DFT results

Compound & Symmetry & Method & Density of electronic states at ε$_F$ [per eV per atom] \\
\hline
Gd$_5$Si$_3$ & P6$_3$/mcm, hexagonal & DFT (r2SCAN) & 0.27 \\
EuLaLiS$_3$ & C2/m, monoclinic & DFT (r2SCAN) & 0.27 \\
Cu$_2$Fe$_2$Ca$_3$As$_4$ & P2/c, monoclinic & DFT (r2SCAN) & 0.22 \\
Sc4Hf3Zr & C2/m & DFT (r2SCAN) & 1.37 \\
SrAu2Zn3 & C2/m & DFT (r2SCAN) & 0.30 \\
InY$_2$CaN & P4/mmm, tetragonal & DFT (r2SCAN) & 0.082 \\
Ti5Cr & Cmmm & DFT (r2SCAN) & 0.84 \\
Ir$_5$Fe & P4/mmm, tetragonal & DFT (r2SCAN) & 0.79 \\
La2MnPt3Sb4 & P-4m2 & DFT (r2SCAN) & 0.32 \\
PdCaSrSi$_3$ & Fmmm, orthorhombic & DFT (r2SCAN) & 0.36 \\
AgPt$_4$Ca$_2$Ge$_3$ & P$\bar{4}$m2, tetragonal & DFT (r2SCAN) & 0.49 \\
Ir$_6$Nb$_7$ & R$\bar{3}$m, rhombohedral & DFT (r2SCAN) & 0.81 \\
Ti4V2In3C3 & C2/c & DFT (r2SCAN) & 0.46 \\
Zn$_2$Au$_4$Pd$_3$ & C2/m, monoclinic & DFT (r2SCAN) & 0.30 \\
MnCo2ZnN & P4/mmm & DFT (r2SCAN) & 0.53 \\
Al$_4$IrRuNi$_2$ & R$\bar{3}$m, rhombohedral & DFT (r2SCAN) & 0.48 \\
Ca3Ga4Si2 & C2/m & DFT (r2SCAN) & 0.34 \\
Fe$_4$ZrB$_4$ & P4$_2$/nmc, tetragonal & DFT (r2SCAN) & 0.31 \\
NdCoIn5 & P4/mmm & DFT (r2SCAN) & 0.32 \\
RuBa$_2$O$_5$ & P4/mmm, tetragonal & DFT (r2SCAN) & 0.12 \\
Sr2Eu(AsO4)2 & R-3m & DFT (r2SCAN) & 0.053 \\
Pd8Ga2As & C2/m & DFT (r2SCAN) & 0.32 \\
Pt$_2$CrTa & P4/mmm, tetragonal & DFT (r2SCAN) & 0.92 \\
RhCo$_2$Y$_5$ & I4/mcm, tetragonal & DFT (r2SCAN) & 0.81 \\
MnP-type RhSb & - & DFT (r2SCAN) & 0.37 \\
PdV$_2$Ti & Ama2, orthorhombic & DFT (r2SCAN) & 0.84 \\
Sn2Al2PtIrY3 & Amm2 & DFT (r2SCAN) & 0.39 \\
Zn$_6$CuY & R$\bar{3}$m, rhombohedral & DFT (r2SCAN) & 0.29 \\
Sn$_2$MnTl$_3$Se$_6$ & C2/m, monoclinic & r²SCAN+rVV10 & 0.24 \\
Nb$_2$NiLaN$_4$ & Cmcm, orthorhombic & DFT (r2SCAN) & 0.11 \\
FeNb & R$\bar{3}$m, rhombohedral & DFT (r2SCAN) & 0.76 \\
Cu$_2$GeSiAs$_4$ & I$\bar{4}$, tetragonal & DFT (r2SCAN) & 0.52 \\